Calculated properties

Task: estimate the PBEsol+DMFT result for tin at the zinc position in tetragonal AlZnFe2 (I4/mmm) (1 out of 9).
Answer: maximum dynamically screened moment of a d shell in the paramagnetic state 1.742 μB and maximum short-time (τ = 0) d-shell moment 2.232 μB

Task: estimate the PBEsol+DMFT result for cubic Ir3Fe (Pm-3m).
Answer: maximum dynamically screened moment of a d shell in the paramagnetic state 0.779 μB and maximum short-time (τ = 0) d-shell moment 2.019 μB